Formula & Space group & Case & Method & Remark & b(⁹¹Zr) (axial hf coupling, A∥ = a + 2b) [MHz] \\
\hline
monoclinic ZrO2 & P21/c & Mn on Zr's site, charge +1, spin 2, about C1 symmetry, nucleus: Zr with 7 O at 2.04 to 2.28 Å, 3.14 Å from the atom with the most spin & HSE06 & hardly checked against measurements for such a metal; the isotropic part lacks core polarization & -0.50 \\